Simulation summary

* gaseous InF3(OMe2)⁺, doublet, in loosely held pieces, cation of: (dimethyl ether)trifluoroindium: ωB97X-D3(BJ) closest In-F distance 1.890 Å, In–O separation 4.376 Å
* gaseous InF3(NCMe)⁺, doublet, cation of: (acetonitrile)trifluoroindium: ωB97X-D3(BJ) min. In-F distance (centre to ligand) 1.888 Å, maximum centre-to-ligand In–F distance 2.041 Å, In–N separation 2.124 Å, θ_min(F–In–F) 58 deg, largest F–In–F bond angle 133 deg, smallest F–In–N bond angle 103 deg
* gaseous InF3(thf)⁻, doublet, in loosely held pieces, anion of: trifluoro(tetrahydrofuran)indium: ωB97X-D3(BJ) closest In-F distance 2.024 Å, In–O separation 5.246 Å